Computed values

crystal	symmetry	system	functional	remark	result
magnesium oxide	-	Li dopant on a Mg site complexed with a N dopant on an O site (Li_Mg–N_O), charge 0, spin 1, about C2v symmetry, nucleus: O with 6 Mg at 2.09 to 2.11 Å, 3.01 Å from the atom with the most spin, mean of 2 alike	DD-PBE0 on HSE06 geometries	-	¹⁷O isotropic hyperfine coupling constant 1.34 MHz; A_dip(¹⁷O) (A∥ = A_iso + 2A_dip) -0.13 MHz; nuclear quadrupole coupling constant of ¹⁷O -0.29 MHz; atomic spin population (Voronoi partitioning) -0.003 electrons
monoclinic HfO2	P21/c	W on Hf's site next to Y on Hf's site, charge -1, spin 1, about C1 symmetry, nucleus: O with 2 Hf at 2.04 to 2.10 Å and 1 W at 2.07 Å, 2.07 Å from the atom with the most spin	PBEsol on HSE06 geometries	-	¹⁷O isotropic hyperfine coupling constant 3.09 MHz; A_dip(¹⁷O) (A∥ = A_iso + 2A_dip) -2.64 MHz; nuclear quadrupole coupling constant of ¹⁷O -2.75 MHz; atomic spin population (Voronoi partitioning) 0.089 electrons
theta-aluminum oxide	-	F dopant on an O site complexed with a Hf dopant on an Al site (F_O–Hf_Al), charge -1, spin 1/2, on the O site with 3 Al at a mean 1.83 Å and the Al site with 6 O at a mean 1.93 Å, about C1 symmetry, nucleus: O with 3 Al at 1.74 to 1.87 Å, 3.46 Å from the atom with the most spin	r²SCAN on HSE06 geometries	in a test radical the isotropic part was over 25% off the all-electron value	¹⁷O isotropic hyperfine coupling constant -25.0 MHz; A_dip(¹⁷O) (A∥ = A_iso + 2A_dip) -2.51 MHz
β-gallium(III) oxide	-	N dopant on an O site complexed with interstitial Ga (N_O–Ga_i), charge +1, spin 1/2, on the O site with 3 Ga at a mean 1.87 Å, about Cs symmetry, nucleus: O with 3 Ga at 1.83 to 1.85 Å, 1.85 Å from the atom with the most spin	PBEsol on HSE06 geometries	this charge is never the stable one	¹⁷O isotropic hyperfine coupling constant -84.7 MHz; A_dip(¹⁷O) (A∥ = A_iso + 2A_dip) -6.71 MHz; nuclear quadrupole coupling constant of ¹⁷O 5.83 MHz; atomic spin population (Voronoi partitioning) 0.054 electrons
monoclinic zirconium dioxide	-	Pb dopant on a Zr site (Pb_Zr), charge +1, spin 1/2, about C1 symmetry, nucleus: O with 3 Zr at 2.12 to 2.17 Å and 1 O at 2.31 Å, 2.31 Å from the atom with the most spin	PBEsol on HSE06 geometries	-	¹⁷O isotropic hyperfine coupling constant -33.1 MHz; A_dip(¹⁷O) (A∥ = A_iso + 2A_dip) -54.0 MHz; nuclear quadrupole coupling constant of ¹⁷O -5.46 MHz; atomic spin population (Voronoi partitioning) 0.353 electrons
α-quartz silica	P3221, trigonal	B dopant on a Si site complexed with a S dopant on an O site (B_Si–S_O), charge 0, spin 1/2, about C1 symmetry, nucleus: O with 2 Si at 1.61 Å, 3.02 Å from the atom with the most spin	r²SCAN on HSE06 geometries	in a test radical the isotropic part was over 25% off the all-electron value	¹⁷O isotropic hyperfine coupling constant -9.05 MHz; A_dip(¹⁷O) (A∥ = A_iso + 2A_dip) -2.67 MHz
HfZrO4	Pc	La on Hf's site next to Ta on Hf's site, polar orthorhombic phase, Hf and Zr in alternate (001) planes, charge -1, spin 1/2, about C1 symmetry, nucleus: O with 1 Hf at 2.12 Å, 2 Zr at 2.15 to 2.23 Å and 1 Ta at 2.23 Å, 2.23 Å from the atom with the most spin	DD-PBE0 on HSE06 geometries	-	¹⁷O isotropic hyperfine coupling constant 0.03 MHz; A_dip(¹⁷O) (A∥ = A_iso + 2A_dip) -3.29 MHz; nuclear quadrupole coupling constant of ¹⁷O -0.70 MHz; atomic spin population (Voronoi partitioning) 0.035 electrons
cubic yttria	-	F dopant on an O site complexed with a N dopant on an O site (F_O–N_O), charge +1, spin 1/2, about C1 symmetry, nucleus: O with 4 Y at 2.21 to 2.34 Å, 4.64 Å from the atom with the most spin	HSE06	-	¹⁷O isotropic hyperfine coupling constant -5.71 MHz; A_dip(¹⁷O) (A∥ = A_iso + 2A_dip) -2.45 MHz; nuclear quadrupole coupling constant of ¹⁷O -0.70 MHz; asymmetry parameter η 0.75; atomic spin population (Voronoi partitioning) 0.014 electrons; s-orbital spin population in the atom's PAW sphere 0.001 electrons
HfSiO4	I41/amd	Sc on Hf's site, charge 0, spin 1/2, about C1 symmetry, nucleus: O with 1 Si at 1.65 Å and 2 Hf at 2.18 to 2.27 Å, 2.45 Å from the atom with the most spin	r²SCAN on HSE06 geometries	a lower, rearranged state exists; in a test radical the isotropic part was over 25% off the all-electron value	¹⁷O isotropic hyperfine coupling constant -37.1 MHz; A_dip(¹⁷O) (A∥ = A_iso + 2A_dip) -34.1 MHz